{"formula": "(010) Cr2O3 surface", "sg": "Immm", "case": "thickness t = 7.7 Å", "xc": "DFT-HSE06", "remark": "not the ground state", "ionization energy [eV]": 5.74}
{"formula": "(001) CsO4Br surface", "sg": "I4_1/amd", "case": "thickness t = 7.4 Å", "xc": "DFT-HSE06", "ionization energy [eV]": 8.52}
{"formula": "(010) HfGeN2O surface", "sg": "Cc", "case": "thickness t = 6.2 Å", "xc": "HSE03", "remark": "doubtful: the cells may differ in a second way, such as a distortion that only some of them made, so their differences needn't come from the stated change", "ionization energy [eV]": 6.15}
{"formula": "(11-20) KNCO surface", "sg": "R3m", "case": "thickness t = 12.5 Å", "xc": "r2SCAN+rVV10", "ionization energy [eV]": 5.76}
{"formula": "(010) GaInB2As4 surface", "sg": "P1", "case": "thickness t = 5.5 Å", "xc": "BEEF-vdW", "ionization energy [eV]": 5.31}
{"formula": "Al2BP3", "case": "(100) surface slab, ≈7-Å-thick layer with the outermost P substituted by N, indices in the ordered crystal's lattice basis", "xc": "DFT-HSE06", "ionization energy [eV]": 5.19}
{"formula": "(11-20) ilmenite-type ZnSiO3 surface", "sg": "R-3", "case": "thickness t = 7.1 Å", "xc": "r2SCAN+D3(BJ)-ATM", "ionization energy [eV]": 7.26}
{"formula": "MgPb2SSe2", "sg": "Imm2", "case": "(100) surface, 10.2 Å film", "xc": "r2SCAN+SOC", "ionization energy [eV]": 4.27}
{"formula": "(100) Ta2ZnO6 surface", "sg": "P4_2/mnm", "case": "thickness t = 4.7 Å", "xc": "DFT-r2SCAN", "ionization energy [eV]": 7.86}
{"formula": "(100) SnPb4Te5 surface", "sg": "I4/mmm", "case": "thickness t = 4.5 Å", "xc": "DFT (LDA)", "ionization energy [eV]": 4.89}
{"formula": "Cs2LiIrBr6", "sg": "P-3m1", "case": "(11-20) surface, 11.2 Å film", "xc": "DFT-r2SCAN", "ionization energy [eV]": 5.41}
{"formula": "(11-20) HfGa2CdO6 surface", "sg": "P-3m1", "case": "thickness t = 5.1 Å", "xc": "DFT-HSE06", "ionization energy [eV]": 6.75}
{"formula": "(110) LaSO surface", "sg": "Cmce", "case": "thickness t = 10.7 Å", "xc": "DFT-r2SCAN", "ionization energy [eV]": 3.81}
{"formula": "(001) LiNaTe surface", "sg": "Pnma", "case": "thickness t = 8.3 Å", "xc": "TASK", "ionization energy [eV]": 4.00}
{"formula": "avogadrite (KBF4)", "case": "(100) slab, thickness t = 8.6 Å", "xc": "vdW-DF3-opt2", "ionization energy [eV]": 8.58}
{"formula": "(010) TcP3 surface", "sg": "Pnma", "case": "thickness t = 4.6 Å", "xc": "HISS", "ionization energy [eV]": 4.71}